Calculated properties

compound	space group	system	theory	remark	result
monoclinic Co3Fe5	C2/m, #12	biaxial ε∥ = +1.2%, (001) plane	DFT (PBEsol)	doubtful	energy difference ΔE with respect to the unstrained lattice 3.604 meV atom⁻¹
PdAuBi8	C222	-2% biaxial strain in the (100) plane	PET-OMat-S (machine-learned potential)	-	energy difference ΔE with respect to the unstrained lattice 5.293 meV atom⁻¹; direction-averaged in-plane stress σip (positive for tension) -1.499 GPa
orthorhombic B2CoFe	Pmc21, #26	+2.4% uniaxial deformation along [001], cell otherwise fixed	DFT (PBE)	doubtful	energy difference ΔE with respect to the unstrained lattice 5.062 meV atom⁻¹
orthorhombic LaNaO6Zr2	Pmma, #51	biaxial ε∥ = +2.4%, (010) plane	CHGNet 0.3.0 (machine-learned potential)	-	energy difference ΔE with respect to the unstrained lattice 12.06 meV atom⁻¹; direction-averaged in-plane stress σip (positive for tension) 5.737 GPa
Ge5SiN8	Pm	-1% biaxial strain in the (100) plane	DFT (PBEsol)	-	energy difference ΔE with respect to the unstrained lattice 2.716 meV atom⁻¹; direction-averaged in-plane stress σip (positive for tension) -3.634 GPa
Y6ScInN8	C2/m	+5.4% shear strain between [001] and [010]	SevenNet-l3i5+D3(BJ) (machine-learned potential)	-	energy difference ΔE with respect to the unstrained lattice 12.70 meV atom⁻¹; shear stress 5.435 GPa
rhombohedral ordered Mg0.5Zn0.5GeO3	R3, #146	biaxial ε∥ = +1.5%, (0001) plane	SevenNet-0 (machine-learned potential)	-	energy difference ΔE with respect to the unstrained lattice 5.598 meV atom⁻¹; direction-averaged in-plane stress σip (positive for tension) 5.758 GPa
rhombohedral MoRh	R-3m, #166	biaxial ε∥ = +1%, (0001) plane	PET-OMAD-S (machine-learned potential)	-	energy difference ΔE with respect to the unstrained lattice 4.282 meV atom⁻¹; direction-averaged in-plane stress σip (positive for tension) 4.660 GPa
MgZnSe2	R3m	+1.5% uniaxial strain along [11-20], other dimensions held	PET-OMat-S+D3(BJ) (machine-learned potential)	-	energy difference ΔE with respect to the unstrained lattice 1.477 meV atom⁻¹; uniaxial normal stress (compression negative) 1.275 GPa
hexagonal Be5Sc	P6/mmm, #191	biaxial ε∥ = -1.5%, (0001) plane	PET-MAD-S 1.6 (machine-learned potential)	-	energy difference ΔE with respect to the unstrained lattice 3.905 meV atom⁻¹; direction-averaged in-plane stress σip (positive for tension) -4.137 GPa
tetragonal GeMoSi	I4mm, #107	ε_biax = +2.4% in the (001) plane, all other strains zero	RPBE	-	energy difference ΔE with respect to the unstrained lattice 20.89 meV atom⁻¹; direction-averaged in-plane stress σip (positive for tension) 8.942 GPa
trigonal ordered Mg0.375Cd0.625	P3m1, #156	-3% uniaxial deformation along [1-100]	MACE-MPA-0 (machine-learned potential)	-	energy difference ΔE with respect to the unstrained lattice 1.429 meV atom⁻¹; uniaxial normal stress (compression negative) -0.681 GPa
rhombohedral Bi2FeMnO6	R3, #146	biaxial ε∥ = -1%, (0001) plane	MACE-MPA-0 (machine-learned potential)	-	energy difference ΔE with respect to the unstrained lattice 3.426 meV atom⁻¹; direction-averaged in-plane stress σip (positive for tension) -3.343 GPa
monoclinic ordered Sn0.375Ge0.625	Cm, #8	+4.5% [010]/[100] shear strain	PET-OMat-S (machine-learned potential)	-	energy difference ΔE with respect to the unstrained lattice 4.139 meV atom⁻¹; shear stress 1.045 GPa
B31 NiSi	-	biaxial ε∥ = -2%, (001) plane	GFN1-xTB (tight binding)	doubtful: it relaxed to a cell whose proportions differ from the given one's by over 8%	energy difference ΔE with respect to the unstrained lattice 5.050 meV atom⁻¹; direction-averaged in-plane stress σip (positive for tension) -2.782 GPa
trigonal ordered Ge0.75Si0.25	P3m1, #156	biaxial ε∥ = -0.75%, (0001) plane	GFN1-xTB (tight binding)	-	energy difference ΔE with respect to the unstrained lattice 1.314 meV atom⁻¹; direction-averaged in-plane stress σip (positive for tension) -1.196 GPa
FeOCl-type BrNTi	-	-1.5% uniaxial deformation along [001]	MACE-MPA-0+D3(BJ) (machine-learned potential)	-	energy difference ΔE with respect to the unstrained lattice 0.559 meV atom⁻¹; uniaxial normal stress (compression negative) -0.686 GPa
HfZr2VN4	P4mm	+1% biaxial strain in the (001) plane	MACE-MPA-0 (machine-learned potential)	-	energy difference ΔE with respect to the unstrained lattice 3.354 meV atom⁻¹; direction-averaged in-plane stress σip (positive for tension) 4.604 GPa
orthorhombic GaNbO4	Cmmm, #65	biaxial ε∥ = +1.5%, (001) plane	PET-OMat-S+D3(BJ) (machine-learned potential)	-	energy difference ΔE with respect to the unstrained lattice 5.298 meV atom⁻¹; direction-averaged in-plane stress σip (positive for tension) 4.866 GPa
rhombohedral Cd7S6Se	R3m, #160	ε_biax = -1.5% in the (0001) plane, all other strains zero	PET-OMAD-S (machine-learned potential)	-	energy difference ΔE with respect to the unstrained lattice 4.852 meV atom⁻¹; direction-averaged in-plane stress σip (positive for tension) -2.117 GPa
mohite (Cu2S3Sn)	-	biaxial ε∥ = -2%, (001) plane	PET-OMat-S (machine-learned potential)	-	energy difference ΔE with respect to the unstrained lattice 6.349 meV atom⁻¹; direction-averaged in-plane stress σip (positive for tension) -2.525 GPa
hexagonal Be	P63/mmc, #194	biaxial ε∥ = -0.8%, (0001) plane	PET-MAD-S 1.6 (machine-learned potential)	-	energy difference ΔE with respect to the unstrained lattice 1.047 meV atom⁻¹; direction-averaged in-plane stress σip (positive for tension) -2.648 GPa
tetragonal ordered Sr0.5Ca0.5ZrO3	I-42m, #121	-2% uniaxial deformation along [001]	SevenNet-l3i5 (machine-learned potential)	-	energy difference ΔE with respect to the unstrained lattice 5.759 meV atom⁻¹; uniaxial normal stress (compression negative) -6.737 GPa
CsH2AsO4	P21/m	+1% uniaxial strain along [100], other dimensions held	DFT (PBE)	-	energy difference ΔE with respect to the unstrained lattice 0.161 meV atom⁻¹; uniaxial normal stress (compression negative) 0.624 GPa